[r²SCAN+rVV10] freestanding HfO₂ membrane with (011) faces and 8 cation layers, derived from the centrosymmetric Pbcn polymorph, indexed with a = 4.9 Å, b = 5.7 Å, c = 5.2 Å, no adsorbates (remark: not checked against measurements): spacing between cation layers 1 and 2 (counted from the surface, mean of both faces) = 1.542 Å, spacing between cation layers 2 and 3 (counted from the surface, mean of both faces) = 1.966 Å, spacing between cation layers 3 and 4 (counted from the surface, mean of both faces) = 1.988 Å, spacing between cation layers 4 and 5 (counted from the surface, mean of both faces) = 1.844 Å
[r²SCAN+rVV10] a free-standing (-111) film of 5 cation layers cut from monoclinic (P21/c) Hf0.5Zr0.5O2, Hf and Zr in alternate planes, at -1.5% biaxial strain, bare (remark: not checked against measurements): spacing between cation layers 1 and 2 (counted from the face with the higher vacuum level) = 3.183 Å, spacing between cation layers 2 and 3 (counted from the face with the higher vacuum level) = 3.176 Å, spacing between cation layers 3 and 4 (counted from the face with the higher vacuum level) = 3.178 Å, spacing between cation layers 4 and 5 (counted from the face with the higher vacuum level) = 3.191 Å
[r²SCAN+rVV10] a free-standing (-111) film of 5 cation layers cut from monoclinic (P21/c) ZrO2, at -3% biaxial strain, bare (remark: not checked against measurements): spacing between cation layers 1 and 2 (counted from the surface, mean of both faces) = 3.215 Å, spacing between cation layers 2 and 3 (counted from the surface, mean of both faces) = 3.210 Å
[r²SCAN+rVV10] unsupported (001) slab of rutile TiO₂ (space group P42/mnm) containing 12 cation layers, adsorbate-free (remark: not checked against measurements): spacing between cation layers 1 and 2 (counted from the surface, mean of both faces) = 0.825 Å, spacing between cation layers 2 and 3 (counted from the surface, mean of both faces) = 2.040 Å, spacing between cation layers 3 and 4 (counted from the surface, mean of both faces) = 1.078 Å, spacing between cation layers 4 and 5 (counted from the surface, mean of both faces) = 1.841 Å, spacing between cation layers 5 and 6 (counted from the surface, mean of both faces) = 1.169 Å, spacing between cation layers 6 and 7 (counted from the surface, mean of both faces) = 1.791 Å